{"formula": "Nb₃RuCN₂", "sg": "Immm", "xc": "PBEsol", "incompressibility [GPa]": 271}
{"formula": "GaAl2B2Sb5", "sg": "Imm2", "xc": "PET-OMAD-S (machine-learned potential)", "incompressibility [GPa]": 65}
{"formula": "AgScS2", "sg": "I-42d", "xc": "PBEsol", "incompressibility [GPa]": 64}
{"formula": "KLiSe", "sg": "P4/nmm", "xc": "LDA", "incompressibility [GPa]": 32}
{"formula": "As2S2Se", "sg": "R3m", "xc": "MACE-MPA-0+D3(BJ) (machine-learned potential)", "incompressibility [GPa]": 36}
{"formula": "LiAgPb₂Br₆", "sg": "R3", "xc": "MACE-MPA-0 (machine-learned potential)", "incompressibility [GPa]": 21}
{"formula": "Ge4SF6", "sg": "R3", "xc": "SevenNet-l3i5+D3(BJ) (machine-learned potential)", "incompressibility [GPa]": 15}
{"formula": "Nb4C3N", "sg": "P4/mmm", "xc": "PBEsol", "incompressibility [GPa]": 323}
{"formula": "Ni₃AuIn₈", "sg": "Pm-3m", "xc": "PBEsol", "incompressibility [GPa]": 87}
{"formula": "Sc₃GaPb", "sg": "Pm-3m", "xc": "PET-OMAD-S (machine-learned potential)", "incompressibility [GPa]": 56}
{"formula": "ScZrRuIr", "sg": "F-43m", "xc": "MACE-MPA-0 (machine-learned potential)", "incompressibility [GPa]": 170}
{"formula": "SrLa", "sg": "P4/nmm", "xc": "PBEsol", "incompressibility [GPa]": 19}
{"formula": "RbPN2", "sg": "I4/mcm", "xc": "PET-OMat-S+D3(BJ) (machine-learned potential)", "incompressibility [GPa]": 19}
{"formula": "Rb₂NaRhH₆", "sg": "P-3m1", "xc": "HSE06", "incompressibility [GPa]": 13}
{"formula": "ZrCoSi2", "sg": "R-3m", "xc": "HSE06", "incompressibility [GPa]": 179}
{"formula": "La₂Ni₃P₄", "sg": "P-4m2", "xc": "PBEsol", "incompressibility [GPa]": 134}
{"formula": "SrZrCu2Zn2", "sg": "P-3m1", "xc": "HSE06", "incompressibility [GPa]": 60}
{"formula": "AgAl4", "sg": "I4/mmm", "xc": "PBEsol", "incompressibility [GPa]": 92}
{"formula": "V₂PdN", "sg": "R3m", "xc": "PBEsol", "incompressibility [GPa]": 237}
{"formula": "Mg₂SiGeSe₆", "sg": "R3", "xc": "SevenNet-0 (machine-learned potential)", "incompressibility [GPa]": 61}
{"formula": "InAlB2N4", "sg": "I-42m", "xc": "PBEsol", "incompressibility [GPa]": 240}
{"formula": "Sr₂MgCrO₆", "sg": "I4/m", "xc": "PET-OMAD-S (machine-learned potential)", "incompressibility [GPa]": 141}
{"formula": "Rb₂ThAu₂S₄", "sg": "C2/m", "xc": "PBEsol", "incompressibility [GPa]": 35}
{"formula": "Cu3Zn2Al", "sg": "Cmmm", "xc": "PBEsol", "incompressibility [GPa]": 137}